Formula	Symmetry	System	measured	Method	Remark	Result
orthorhombic RbAg3F6	Cmmm	-	-	PET-MAD-S 1.6 (machine-learned potential)	-	ΔHf -1.63 eV per atom
orthorhombic Ga3B5N6As2	Pmm2	constrained to the Al3B5N6As2 lattice	-	MS-B86bl	-	electronic density of states near the Fermi level (within about 0.4 eV) 0.203 states/eV per atom
rhombohedral ordered HgSe0.75Te0.25	R3m	(0001)-plane biaxial strain: +1%	-	r²SCAN	-	energy relative to the unstrained structure 1.467 meV per atom; mean in-plane stress σ∥ (positive = tensile) 0.773 GPa
monoclinic Y2Zn2Cu	C2/m	-	-	PBEsol	-	mean first-shell distance at the Y site 3.246 angstrom
tetragonal Ba2Nb5O9	P4/mmm	(100)-plane biaxial strain: +0.75%	-	BLYP	-	calculated band gap 0.00 eV
cubic FeIn12	Im-3	-	-	PBEsol	-	net spin moment 0.17 μB per atom
hexagonal Fe3SnSe2	P63/mmc	-	-	rVV10	-	D_calc 6.366 g/cc; nearest-neighbor distance averaged over all atoms 2.478 angstrom; a-axis lattice constant 4.231 angstrom; c-axis length 14.94 angstrom; average Se-site bond length (4 nearest neighbors) 2.618 angstrom
monoclinic ordered CdSiSb0.5P0.5As	C2	-	-	r²SCAN	-	a-axis lattice constant 12.41 angstrom; length of lattice vector b 5.964 angstrom; c-axis length 5.997 angstrom; D_calc 4.906 g/cc; nearest-neighbor distance averaged over all atoms 2.404 angstrom; lattice angle β of the conventional cell 117.1 deg
monoclinic Ra2SrAl2As4	C2/m	-	-	r²SCAN	-	volume per atom 29.6 Å3/atom
monoclinic Ba2BiTaO6	-	uniaxial strain ∥ [001]: +1.5%	-	evGW0@PBEsol	-	strong-absorption edge at α = 10 × 10⁴ cm⁻¹ 4.281 eV; reflectivity R(λ = 589 nm) 14.88 %; 589 nm refractive index 2.256; optical constant k at λ = 589 nm 0.000; 193 nm refractive index 2.647; optical constant k at λ = 193 nm 1.461
triclinic Mn5FePt2Ni8	P-1	(001)-plane biaxial strain: -1%	-	SevenNet-l3i5 (machine-learned potential)	-	energy relative to the unstrained structure 1.633 meV per atom; mean in-plane stress σ∥ (positive = tensile) -2.170 GPa
LuS2	C2/m	-	-	MACE-MPA-0 (machine-learned potential)	-	ΔHf -1.68 eV per atom
orthorhombic Eu2CuAu3Si4	C222	-	-	PET-OMat-S (machine-learned potential)	-	K0 96 GPa
rhombohedral Ba2SrIn3Ge3H3	R3	-	-	MS1	-	ΔHf -0.48 eV per atom
tetragonal La2Pt4InSi3	P-4m2	(001) plane strained biaxially by +2%, remaining dimensions unchanged	-	TASK	-	electronic density of states near the Fermi level (within about 0.2 eV) 0.427 states/eV per atom
tetragonal Pt9AuSn2	P4/mmm	(001)-plane biaxial strain: +1%	-	r²SCAN	-	electronic density of states near the Fermi level (within about 0.4 eV) 0.771 states/eV per atom; mean in-plane stress σ∥ (positive = tensile) 1.739 GPa
cubic ordered NiSi0.5Ge0.5	Fm-3m	-	-	SCAN	-	electronic density of states near the Fermi level (within about 0.2 eV) 0.349 states/eV per atom; mean Fermi velocity ⟨vF⟩ 6.719 10⁵ m/s
rhombohedral BaCoSe2O8	R-3	↑↑↓ spin order	-	PBEsol	-	nearest-neighbor distance averaged over all atoms 1.805 angstrom
rhombohedral Ru2AgSn4	R-3m	-	-	AM05	doubtful: it includes the strain energy of another functional's geometry	ΔHf 0.06 eV per atom
cubic RbVBr6	F-43m	uniaxial strain ∥ [001]: +3%	-	PET-OMat-S+D3(BJ) (machine-learned potential)	-	energy relative to the unstrained structure 0.656 meV per atom; uniaxial stress σ (positive in tension) 0.202 GPa
tetragonal USbBi	P4/nmm	(001)-plane biaxial strain: +2.4%	-	r²SCAN	-	net spin moment 0.00 μB per atom
rhombohedral TiFeO3	R-3m	constrained to the TiRuO3 lattice	unstrained TiFeO3 (R-3): ordered moment = 4 μB (for Fe, approximate, neutron diffraction)	PBEsol	doubtful	electronic density of states near the Fermi level (within about 0.2 eV) 0.884 states/eV per atom; near-EF spin polarization -79.39 %; largest local magnetic moment (spin contribution) 2.282 μB
cubic SiC2N4	Pn-3m	(001)-plane biaxial strain: +1%	-	HSE06	-	calculated smallest valence-to-conduction band gap at the same k-point 5.588 eV; energy relative to the unstrained structure -0.054 meV per atom; mean in-plane stress σ∥ (positive = tensile) -0.031 GPa
trigonal FeCo9Pt2	P3m1	-	-	r²SCAN	-	net spin moment 1.66 μB per atom
trigonal PbBPO5	P3121	3 GPa	-	r²SCAN	-	calculated band gap 5.20 eV
HfSiO4	Cmmm	-	HfSiO4 (amorphous): band gap = 6.0 eV	mBJ	-	calculated band gap 3.61 eV
rhombohedral GeSb2Te4	R3m	uniaxial strain ∥ [11-20]: -1.2%	-	r2SCAN+rVV10	-	calculated band gap 0.24 eV
CoTi2S4	C2/m	at 6 GPa	-	PBEsol	-	volume per atom 14.1 Å3/atom
trigonal NaYV3O8	P3m1	-	-	PBE+U	-	net spin moment 0.23 μB per atom
orthorhombic In2CuCrS4	Amm2	-	-	LDA	-	ΔHf -0.45 eV per atom
Ba2ScNbO6	Amm2	-	Ba2ScNbO6 (phase not stated): static permittivity = 35.7 (ceramic, microwave)	PBEsol	-	εs 34.3
In5Ga3N8	C222	-	-	TASK	-	median optical excitation energy 6.672 eV